## gaseous SiCl(OEt), name: chloro(ethoxo)silicon
binary-encounter-Bethe (BEB) theory on Hartree-Fock orbitals with an ωB97M-V threshold results
remark: not checked against measurements
peak total electron-impact ionization cross section: 12.6 Å²
electron energy at the peak of the ionization cross section: 74 eV

## gaseous Ga(AsH3), name: (arsine)gallium
binary-encounter-Bethe (BEB) theory on Hartree-Fock orbitals with an ωB97M-V threshold results
remark: not checked against measurements
peak total electron-impact ionization cross section: 9.90 Å²
electron energy at the peak of the ionization cross section: 52 eV

## gaseous WF2(NH2), name: amidodifluorotungsten
binary-encounter-Bethe (BEB) theory on Hartree-Fock orbitals with an ωB97M-V threshold results
remark: not checked against measurements; Hartree-Fock's electronic state may differ from DFT's; a ground state's spin is unsure
peak total electron-impact ionization cross section: 8.96 Å²
electron energy at the peak of the ionization cross section: 90 eV

## gaseous BeCl, name: beryllium monochloride
binary-encounter-Bethe (BEB) theory on Hartree-Fock orbitals with an ωB97M-V threshold results
remark: not checked against measurements
peak total electron-impact ionization cross section: 5.35 Å²
electron energy at the peak of the ionization cross section: 61 eV

## gaseous PH2(vinyl), name: vinylphosphine
binary-encounter-Bethe (BEB) theory on Hartree-Fock orbitals with an ωB97M-V threshold results
remark: not checked against measurements
peak total electron-impact ionization cross section: 9.15 Å²
electron energy at the peak of the ionization cross section: 66 eV

## gaseous LaHCl2, name: dichlorohydridolanthanum
binary-encounter-Bethe (BEB) theory on Hartree-Fock orbitals with an ωB97M-V threshold results
remark: not checked against measurements; Hartree-Fock's electronic state may differ from DFT's
peak total electron-impact ionization cross section: 12.2 Å²
electron energy at the peak of the ionization cross section: 66 eV

## gaseous MnCl(CO), name: carbonylchloromanganese
binary-encounter-Bethe (BEB) theory on Hartree-Fock orbitals with an ωB97M-V threshold results
remark: not checked against measurements; Hartree-Fock's electronic state may differ from DFT's
peak total electron-impact ionization cross section: 8.89 Å²
electron energy at the peak of the ionization cross section: 82 eV

## gaseous Ge2H4, name: digermene
binary-encounter-Bethe (BEB) theory on Hartree-Fock orbitals with an ωB97M-V threshold results
peak total electron-impact ionization cross section: 9.43 Å²